Computed values

- SiO2(101) (α-cristobalite, 4.9 single silanols/nm²), reaction In-O-H* + ZrCl4 → In-O-ZrCl3* + HCl (next cycle's ligand exchange; following O-H* + InMe3 → O-InMe2* + CH4 and then O-InMe2* + H2O → O-InMe(OH)* + CH4 and then O-InMe(OH)* + H2O → O-In(OH)2* + CH4; the grafted In is bonded to one O and one OH of the surface), 1.63 nm² surface cell: r2SCAN+rVV10 (remark: not checked against measurements; the starting surface has a lower form) adsorption energy before reaction (negative if bound) -2.09 eV, reaction energy (from the separated reactants to the separated products) -0.52 eV, reaction energy (from the separated reactants to the separated products, at the best site found) -0.67 eV, reaction energy (from the separated reactants to the adsorbed products, before desorption) -0.85 eV, desorption energy of the gaseous product 0.34 eV
- H-passivated Ge(100)-(2×1), each dimer atom bonded to one H, reaction Ge-H* + AlCl3 → Ge-Cl* + AlHCl2 (ligand's swap with surface hydrogen), surface cell area 1.28 nm²: rev-vdW-DF2//r2SCAN+rVV10 (remark: not checked against measurements) adsorption energy before reaction (negative if bound) -0.79 eV, reaction energy (from the separated reactants to the separated products) 0.59 eV, reaction energy (from the separated reactants to the adsorbed products, before desorption) -0.34 eV, desorption energy of the gaseous product 0.93 eV